DFT results

compound, space group, functional, remark, result
Au on InAlP2(001), -, r2SCAN meta-GGA, -, interface energy 0.392 J/m²
Ca0.5Sr0.5ZrO3/Pb0.5Ca0.5ZrO3 heterostructure (substrate: KTaO3(001)), -, a dielectric-dependent hybrid + spin-orbit coupling, -, hole barrier from the first layer into the second -1.53 eV; calculated first layer's gap 5.98 eV; calculated second layer's gap 4.30 eV
"I41/amd Sn(110) on Pnma Ir3Si4(100), fit 2", -, r2SCAN+rVV10, -, work of separation 2.26 J/m²; shortest distance across 2.73 Å; contact potential -0.232 eV
"film of SiO2(101) [P4_32_12] on cubic Si(110), coincidence cell 3", -, r2SCAN+rVV10, -, work of separation 2.05 J/m²; shortest distance across 1.62 Å; interface dipole 0.157 eV
Pm-3m MgPd(110) on P6/mmm MgB2(10-11), -, r2SCAN+rVV10, -, work of separation 2.41 J/m²; shortest distance across 2.35 Å; contact potential 0.619 eV
I4/mcm TlInTe2(100) on I4/mcm KInTe2(100), -, r2SCAN+rVV10, -, work of separation 0.617 J/m²; shortest distance across 3.59 Å; interface dipole 0.359 eV
F-43m GaP(100) on I41/a CaMoO4(001), -, r2SCAN+rVV10 with HSE06 band edges, -, valence offset (film less substrate) 3.91 eV; conduction offset (film less substrate) 1.30 eV
film of tetragonal Mn3Ga(001) on hexagonal MoS2(0001), -, r2SCAN+rVV10, -, shortest distance across 2.34 Å; interface dipole -0.675 eV
film of CrSi2-type NbGe2(0001) on trigonal Mg4Ta2O9(0001), -, r2SCAN+rVV10, this method failed a lab check: work of separation, work of separation 1.06 J/m²
P-31m Li2ZrF6(10-10) on I-42d CuInS2(101), -, r2SCAN+rVV10 with HSE06 band edges, -, valence offset (film less substrate) -4.75 eV; conduction offset (film less substrate) 3.05 eV
"R3m InSe(0001) on Ama2 Sr2SnS4(100), fit 2", -, r2SCAN+rVV10 with HSE06 band edges, -, valence offset (film less substrate) 0.169 eV; conduction offset (film less substrate) -2.29 eV
Fm-3m LiF(100) on P4/nmm LaCuOS(001), -, r2SCAN+rVV10 with HSE06 band edges, -, valence offset (film less substrate) -5.34 eV; conduction offset (film less substrate) 3.65 eV
film of spinel ZnRh2O4(110) on rhombohedral perovskite CsGeI3(11-20), -, r2SCAN+rVV10, -, work of separation 1.92 J/m²; shortest distance across 1.79 Å; interface dipole 0.178 eV
Hf2N, No. 136, r2SCAN meta-GGA, -, volume 15 Å³ per atom
film of rhombohedral NiCl2(0001) on cubic Ge(111), -, r2SCAN+rVV10, -, work of separation 0.376 J/m²; shortest distance across 3.51 Å; interface dipole -0.00680 eV
InAs/In0.8125Ga0.1875As0.0625P0.9375 on In0.81Al0.19As(001), -, HSE06 + spin-orbit coupling, -, electron barrier from the first layer into the second 0.476 eV; hole barrier from the first layer into the second 0.275 eV; calculated first layer's gap 0.313 eV; calculated second layer's gap 1.06 eV
a-SiO2/a-HfO2 (oxide layer: 50% Mo + 50% Sr), -, r2SCAN meta-GGA, a learned potential made the glass, threshold shift -0.616 V; added thickness 3.48 Å; energy per cation from its crystalline oxide -0.966 eV
monoclinic LuTaO4(11-1)/orthorhombic CuSbS2(001) interface, -, r2SCAN+rVV10 with HSE06 band edges, -, valence offset (film less substrate) -3.08 eV; conduction offset (film less substrate) 0.987 eV
"P3121 BaZnO2(10-12) on P-4m2 AlInAs2(100) [zincblende (110)], fit 2", -, r2SCAN+rVV10 with HSE06 band edges, -, valence offset (film less substrate) -2.24 eV; conduction offset (film less substrate) 0.343 eV
Fm-3m Au(111) on Pna21 MgGeN2(100), -, r2SCAN+rVV10, this method failed a lab check: work of separation, work of separation 1.57 J/m²
film of H-phase Ti2AlN(0001) on rhombohedral InSe(0001), -, r2SCAN+rVV10, -, shortest distance across 2.45 Å; interface dipole -0.188 eV
film of cubic LaMg(110) on cubic SrHg(110), -, r2SCAN+rVV10, -, work of separation 1.69 J/m²; shortest distance across 3.26 Å; contact potential 0.386 eV
"film of orthorhombic ZrSi(010) on face-centered cubic Au(100), coincidence cell 2", -, r2SCAN+rVV10, -, work of separation 2.88 J/m²; shortest distance across 2.42 Å; contact potential -0.659 eV
film of hexagonal Ti(10-11) on orthorhombic MgB7(001), -, r2SCAN+rVV10, this method failed a lab check: work of separation, work of separation 4.24 J/m²